Within DFT (r2SCAN), an O atom (bonded to 1 In and 2 Zn; 3.72 Å from the defect) at an O vacancy with one H 2.4 Å away (charge -1; as H on metal; the missing O was bonded to 2 In, 1 Ga and 1 Zn; the metals nearest to the vacant site are In at 1.7 Å, Ga at 1.9 Å, Zn at 2.3 Å, In at 2.6 Å and Zn at 3.4 Å) in amorphous In-Ga-Zn oxide (In:Ga:Zn = 1:3:6) (remark: such values missed their lab check; a learned potential made the glass; it may ionize in a larger cell; metals trap two of the electrons, and in HSE06 such forms are almost never as stable as charge +1) is found to have a NQCC C_Q for ¹⁷O of 4.46 MHz and an EFG tensor asymmetry of 0.83.

Within LAK on r²SCAN geometries, an O atom (bonded to 2 In and 2 Zn; 2.68 Å from the defect) at interstitial H (charge -1; as H on metal; nearest metals In at 1.9 Å, In at 2.0 Å, In at 2.6 Å, In at 3.2 Å and In at 3.5 Å) in a-In-Zn-O (cation ratio In:Zn = 1:1) (remark: such values missed their lab check; a learned potential made the glass; usually not the lowest form at this charge) is found to have a NQCC C_Q for ¹⁷O of 2.46 MHz.